First-principles data

Crystal, Space group, System, Functional, Remark, Substitution energy [eV]
InGa6Sb7, P1, "Cd substituting for Ga (site 1 of 3), 1 in 12", DFT (PBEsol), doubtful, 0.5
NiAs-type NbS, "P63/mmc, No. 194", "Te-for-S substitution (TeS), 1 in 18", r2SCAN meta-GGA, -, 2.4
RuSn2, "I4/mcm, No. 140", "Os-for-Ru substitution (OsRu), 1 in 8", PET-OMat-S (machine-learned potential), -, 0.8
Cu9Zn2Ge, "P4/mmm, No. 123", "Al-for-Zn substitution (AlZn), 1 in 8", DFT (PBEsol), -, -0.5
fcc Ni, -, "substitutional As atom (AsNi), 1 in 27", r2SCAN meta-GGA, doubtful: it includes the strain energy of another functional's geometry, -0.4
TiS2, "I41/amd, No. 141", "Ag-for-Ti substitution (AgTi), 1 in 8", vdW-DF-cx, doubtful: it includes the strain energy of another functional's geometry, 5.6
Hg3ZnS2Se2, Pmm2, "Br substituting for Se, 1 in 8", DFT (PBEsol), doubtful, 0.0
PbTe2, "I4/mcm, No. 140", "P-for-Te substitution (PTe), 1 in 16", mBEEF, -, 0.9
Ga3Al4As7, "I-4m2, No. 119", "Sn-for-Ga substitution (SnGa) (site 1 of 2), 1 in 6", PET-OMat-S (machine-learned potential), -, 1.0
InGa6P3As4, "R3m, No. 160", "Fe-for-Ga substitution (FeGa) (site 1 of 6), 1 in 18", HSE06 hybrid DFT, -, 1.3
AlSb, F-43m, "Cr substituting for Al, 1 in 16", r2SCAN meta-GGA, doubtful, 1.7
L12 TiPt3, Pm-3m, "Cu substituting for Ti, 1 in 8", PET-OMat-S (machine-learned potential), -, 2.1
ScInAlN3, P2/m, "Si substituting for Al, 1 in 4", PET-OMat-S+D3(BJ) (machine-learned potential), -, 1.5
TaNbCo5Ni, "P4/mmm, No. 123", "Cu-for-Co substitution (CuCo) (next to 8 Co and 4 Nb), 1 in 20", PET-OMat-S (machine-learned potential), -, 0.4
V3Al2C, "P4132, No. 213", "Cd-for-Al substitution (Cd_Al), 1 in 8", optB88-vdW, doubtful: it includes the strain energy of another functional's geometry, 1.4
Ni4AgCu4Sn3, "Cm, No. 8", "Al-for-Sn substitution (AlSn) (next to 2 Ag, 6 Cu and 4 Ni), 1 in 9", optPBE-vdW, -, -0.9
cubic perovskite BaNbO3, "Pm-3m, No. 221", "Gd-for-Nb substitution (GdNb), 1 in 7", HSE06 hybrid DFT, doubtful, -1.9
Na2SrThTe4, "P2/m, No. 10", "Sb-for-Te substitution (SbTe) (next to 3 Na, 1 Sr and 2 Th), 1 in 16", r2SCAN meta-GGA, -, 2.3
RhPd3Te6, R3, "Se substituting for Te (site 2 of 2), 1 in 18", DFT (PBEsol), -, 0.1
Zr2FePt9, "P4/mmm, No. 123", "Hf-for-Zr substitution (HfZr), 1 in 4", PET-OMat-S (machine-learned potential), not the ground state, -0.2
In7Te10, R32, "Bi substituting for In (site 3 of 3), 1 in 14", TM, doubtful: it includes the strain energy of another functional's geometry, 0.8
Cu3Au-type Pt3In, -, "Fe-for-Pt substitution (FePt), 1 in 24", r2SCAN meta-GGA, -, 0.0
CdHgS2, "Pna21, No. 33", "P-for-S substitution (PS) (site 2 of 2), 1 in 16", r2SCAN meta-GGA, -, 2.1
Sn8Si7C, "Cm, No. 8", "Pb-for-Sn substitution (PbSn) (site 2 of 8), 1 in 24", SCAN+rVV10, doubtful: it includes the strain energy of another functional's geometry, 0.5
La2Te3MoO12, Pnma, "Bi substituting for Te (6-fold site), 1 in 12", HSE06 hybrid DFT, -, 1.4
Mg2ZnBN3, "P63/mmc, No. 194", "Al-for-Zn substitution (AlZn), 1 in 6", r2SCAN meta-GGA, -, -0.5
Mg5ZnGa6, "Immm, No. 71", "In-for-Mg substitution (InMg) (site 1 of 3), 1 in 15", r2SCAN+SOC, doubtful: it includes the strain energy of another functional's geometry, 0.5
β-SeO2, -, "Sn-for-Se substitution (SnSe) (site 1 of 2), 1 in 16", rVV10, -, -2.1
β-HgS, -, "Rh-for-Hg substitution (RhHg), 1 in 16", HSE06 hybrid DFT, doubtful: it includes the strain energy of another functional's geometry, 0.6
Mg2TiIr5B2, "P4/mbm, No. 127", "C-for-B substitution (CB), 1 in 8", r2SCAN+SOC, doubtful: it includes the strain energy of another functional's geometry, 2.3
CaZnIn, Pnma, "Ga substituting for In, 1 in 8", HSE06 hybrid DFT, doubtful: it includes the strain energy of another functional's geometry, 0.0
Sn2AsTe, "P-3m1, No. 164", "Cl-for-Te substitution (ClTe) (site 2 of 2), 1 in 9", HSE06 hybrid DFT, -, -0.8